Computed values

| compound | space group | system | theory | remark | result |
|---|---|---|---|---|---|
| Ba$_3$ScCO$_3$F$_7$ | Cmcm, No. 63 | (221)-oriented surface, terminated by F over O, from the bulk band edges | r2SCAN meta-GGA | - | electron affinity (EA) 1.3 eV |
| NbAu$_3$Te$_4$ | P$\bar{4}$3m, No. 215 | Au self-interstitial (Au$_{\mathrm{i}}$), at the allowed chemical potentials that minimize its formation energy | r²SCAN+rVV10 with HSE06 band edges | further charges may be stable | formation energy in the +1 charge state with the Fermi level at the valence band maximum 0.40 eV; formation energy in the 0 charge state with the Fermi level at the valence band maximum 1.29 eV |
| Lu$_{0.375}$Y$_{0.625}$VO$_3$ | Pnma, No. 62 | substitutionally disordered alloy | HSE06 hybrid DFT | - | calculated electronic band gap 2.4 eV |
| AuYSi | P6$_3$/mmc, No. 194 | (10$\bar{1}$0)-oriented surface, terminated by Au (out of AuSi) over Si (out of AuSi) and 2 Y | r2SCAN meta-GGA | - | change in distance of the outermost Au atoms from the slab midplane on relaxation -0.27 Å |
| NaGe$_6$As$_6$ | C2/m, No. 12 | (20$\bar{1}$)-oriented surface, terminated by As over Ge | r2SCAN meta-GGA | - | specific surface energy 0.1 J m-2 |
| SnTiO$_3$ | P2$_1$/m, No. 11 | F incorporated on the O sublattice (FO), 2e site (0.81, 0.25, 0.33) | HSE06 hybrid DFT | - | (+/0) level relative to the valence band maximum 2.22 eV; (+/0) level's depth below the conduction band minimum 0.86 eV |
| BiGaPt$_2$Zr$_2$ | I$\bar{4}$2d, No. 122 | N incorporated on the Bi sublattice (NBi) | r²SCAN with HSE06 band edges | - | (0/-) level relative to the valence band maximum 0.20 eV; (0/-) level's depth below the conduction band minimum 1.04 eV; (-/2-) level relative to the valence band maximum 0.49 eV; (-/2-) level's depth below the conduction band minimum 0.75 eV; (2-/3-) level relative to the valence band maximum 0.95 eV; (2-/3-) level's depth below the conduction band minimum 0.30 eV |
| AlScLa$_2$O$_6$ | P2$_1$/c, No. 14 | La vacancy (VLa) | r²SCAN with HSE06 band edges | further charges may be stable | no. of unpaired electrons for defect charge +1 0.00; no. of unpaired electrons for defect charge -2 1; no. of unpaired electrons for defect charge -3 0.00 |